Simulation summary

Calculations on a film of largely disordered Al₃Zr on HfO₂, with 2 interfacial O atoms per nm² with r2SCAN (remark: a learned potential made the glass) yield a work function of the separated electrode of 4.268 eV and a W_sep (unrelaxed) of 2.429 J/m^2.
With r2SCAN with HSE06 band edges, we obtain for TiC on an InP (001) substrate (remark: this method failed a lab check: a barrier's change between two contacts on one III–V crystal; this method failed a lab check: a barrier's change between two nitrides or other such compounds on Si or Ge) an electron barrier height of 0.13 eV and a hole barrier height of 1.20 eV.
With r2SCAN+rVV10 with HSE06 band edges, we obtain for a film of Au (111) on Bi₂O₃ (010) an electron barrier height of 1.71 eV.
Calculations on interstitially incorporated Cl at the boundary between C49-TiSi₂(131) and the Si(111) substrate (1.3×10¹⁴ per cm²) with r2SCAN (remark: another sort of site lies lower; a lone dopant may differ; an idealized interface; this method failed its lab check) yield an E_seg (from bulk Si) of -2.30 eV, an energy change on moving the dopant from bulk C49-TiSi₂ to the interface of -5.53 eV, an impurity energy difference between bulk C49-TiSi₂ and bulk Si, E(C49-TiSi₂) − E(Si) of 3.23 eV and a Schottky barrier height change for electrons relative to the clean interface of -0.37 eV.